amorphous Si$_{52}$N$_{56}$H$_{16}$ (a model of Si-rich SiN:H at 13 at.% H concentration), reaction Si-N + H2 → Si-H + H-N of one molecule with one Si-N bond, one scissile bond of 1.85 Å selected for a low-lying transition state, with 4 N around the target Si and 3 Si around the leaving N, whose other bonds are at 110° and 131° to it / transition-state theory on r²SCAN+rVV10 (remark: not checked against measurements; the glass is a bond-switching model; no tunnelling or back reaction) / base-10 logarithm of the ZPE-inclusive rate prefactor in s⁻¹ at 25 °C: 10.6 / common logarithm of the rate constant in s⁻¹ at T = 400 °C, given a molecule neighboring the bond: 0.6 / log10(r/s⁻¹) for the per-bond rate r at 400 °C and an equilibrium gas pressure of 1 bar: -2.8 / base-10 logarithm of the ZPE-inclusive rate prefactor in s⁻¹ at 400 °C: 10.5 / common logarithm of the rate constant in s⁻¹ at T = 900 °C, given a molecule neighboring the bond: 4.7 / log10(r/s⁻¹) for the per-bond rate r at 900 °C and an equilibrium gas pressure of 1 bar: 1.3
4H-silicon carbide, Hf$_{\mathrm{C}}$ defect, 4H, 1×10²⁰ cm⁻³ of neutral Hf_C(h), relaxed off-center, Hf_i–V_C-like / HSE06 (partly with r²SCAN force constants) + T-matrix and Boltzmann transport (remark: the same calculation in r2SCAN missed its lab check; from a small supercell, whose images affect the defect strongly) / lattice thermal conductivity perpendicular to the c axis at 300 K: 105 W/(m K) / lattice thermal conductivity along the c axis at 300 K: 99.2 W/(m K)
NiAl in Pm-3m, free-standing 2.23 nm thick (110) film, 11 atomic layers, 300 K, current along [001] / RPBE on rescaled r²SCAN geometries (remark: not checked against measurements) / ballistic-limit G/W: 26.8 G₀/nm / area-specific ballistic conductance G$_{bal}$/A: 0.917 ×10¹⁵ S/m² / ballistic conductance per unit area normalised by its bulk value: 0.950 / electrical conductivity normalized to the bulk value for the same constant relaxation time: 0.807
SiO$_2$ on (110) silicon (model 2), Si atom (bonded to 4 O at 1.61 to 1.65 Å; 4.7 Å from the defect's centre; 4.1 Å into the amorphous SiO2 from the interface) at a Si dangling bond (backed by three O) (charge 0; spin moment 1 μB; 3.5 Å into the amorphous SiO2 from the interface) in a stack / PBEsol ΔSCF on HSE06 geometries (remark: atoms' shifts narrowly missed their lab check; one small model of the interface; the mean of any spin-split line; the frozen core made Si's shifts 12% too large in test molecules; includes this model's interface dipole) / Si 2p core-level shift relative to the mean binding energy inside defect-free Si: 3.91 eV
the aqueous cleavage of the Si-Si bond of SiH-Si under the dimer of a nine-atom cage cut from Si(100) and capped with H (a cluster model of silicon) by F⁻, 3 further explicit waters, etchant at 1 mol/L, direct path with no adduct / LC-ωPBE-D3(BJ)/SMD//B3LYP-D4 (remark: this method missed its lab check; the change with temperature is unreliable) / base-10 logarithm of the per-bond Eyring rate in s⁻¹ at 80 °C and an etchant concentration of 1 mol L⁻¹: -9.2
a-Al$_2$O$_3$ with OH coverage of 7.2 nm⁻², C atom (bonded to 2 C and N) of intact adsorbed aniline, adsorption density 0.90 nm⁻² / r²SCAN ΔSCF on r²SCAN+rVV10 geometries (remark: one small patch, and a learned potential made the glass; the surface is metastable, as it has a lower form) / BE(C 1s) relative to E$_{vac}$ of the surface prior to adsorption (single-line experimental calibration): 291.52 eV
4H-SiC(11-20) with an overlayer of SiO$_2$, O atom (bonded to 2 Si at 1.61 to 1.62 Å with an angle of 130°; 4.1 Å into the amorphous SiO2 from the interface) in a stack / HSE06 ΔSCF (remark: atoms' shifts narrowly missed their lab check; one small model of the interface) / O 1s core-electron binding energy shift (ΔCEBE), with the a-SiO$_2$ interior average set to zero: -0.15 eV
gaseous N2F2, name: difluorodiazene / ωB97M-V//ωB97X-D3(BJ) / F 2p character of the orbital vacated on vertical ionization: 40 % / N 2p character of the orbital vacated on vertical ionization: 35 % / N 2s character of the orbital vacated on vertical ionization: 25 % / root-mean-square (RMS) radius of the orbital from which the electron is removed in vertical ionization: 1.4 Å